Computed values

Q: What does DFT-PBEsol give for a neutral Lu vacancy in Lu2Ge2O7 in C2/m (33-atom cell)?
A: The total spin magnetic moment of the cell is 3 μ_B and the maximum site-projected spin moment is 0.401 μ_B.

Task: estimate the r²SCAN+rVV10 result for V substituting for Sn in Ba3Sn2O7 in I4/mmm (1 in 4).
Answer: total spin magnetic moment of the cell 1 μ_B and maximum site-projected spin moment 0.832 μ_B

Task: estimate the DFT (r2SCAN) result for a neutral Cd vacancy in CdFe2O4 in I41/amd (28-atom cell).
Answer: total spin magnetic moment of the cell 0.018 μ_B and maximum site-projected spin moment 3.872 μ_B

Task: estimate the DFT-PBEsol result for a neutral Ti antisite on the Pt site in Ti2Pt2InSb in I-42d (24 atoms per supercell).
Answer: total spin magnetic moment of the cell 3.99 μ_B and maximum site-projected spin moment 1.163 μ_B

Q: What does DD-r²SCANH give for neutral interstitial Se in Cs2SeCl6 in Fm-3m (36 atoms per supercell) (remark: doubtful)?
A: The total spin magnetic moment of the cell is 2 μ_B.

Q: What does DFT-PBEsol give for Zn on the Cu site in YCuF6 in R-3 (sublattice concentration 1/4) (remark: doubtful: the moment doesn't fit the electron count, so bands are partly filled on this k-mesh)?
A: The total spin magnetic moment of the cell is 6.563 μ_B and the maximum site-projected spin moment is 1.111 μ_B.

Task: estimate the PBEsol+SOC result for Cu on the Mg site in Mg2AgAlS4 in I-42m (sublattice concentration 1/10).
Answer: total spin magnetic moment of the cell 0.992 μ_B, maximum site-projected spin moment 0.290 μ_B and maximum absolute local orbital moment 0.071 μ_B

Q: What does MS1 give for Ba on the Cs site in Cs2ZnPo2 in C2/c (sublattice concentration 1/12) (remark: doubtful: the moment doesn't fit the electron count, so bands are partly filled on this k-mesh)?
A: The total spin magnetic moment of the cell is 0.778 μ_B and the maximum site-projected spin moment is 0.145 μ_B.